RbLuMg2Se4 (space group R-3m) | r2SCAN+rVV10 | density 4.69 g/cm³ | cohesive energy 4.16 eV/atom
tetragonal O4PrV (space group I4_1/amd) | r2SCAN meta-GGA | density 4.77 g/cm³ | energy above competing phases -257 meV/atom [experiment: density = 4820 kg/m³]
EuBe2(BO3)2 (space group P-1) | r2SCAN meta-GGA | density 4.23 g/cm³ | energy above competing phases 35 meV/atom | cohesive energy 6.44 eV/atom
Ca5CdPb3 (space group P6_3/mcm) | r2SCAN meta-GGA | density 5.71 g/cm³ | energy above competing phases 36 meV/atom | cohesive energy 2.83 eV/atom | states at Fermi level 0.67 per eV per atom
Sb5U3Zr (space group P6_3/mcm) | r2SCAN+rVV10 | density 10.03 g/cm³ | energy above competing phases -55 meV/atom | cohesive energy 4.95 eV/atom | states at Fermi level 0.57 per eV per atom
Ca5Mn2Na4Te9 (space group C2/m) | r2SCAN meta-GGA | formation energy -1.40 eV/atom
Rb2NaCuF6 (space group Fm-3m) | a test of r2SCAN's magnetic order (no splitting calculated) | mean altermagnetic splitting in HSE06 0.000 eV
Cs2S6Sb2Sn (space group P-3) | HSE06 hybrid DFT | calculated least direct gap 2.13 eV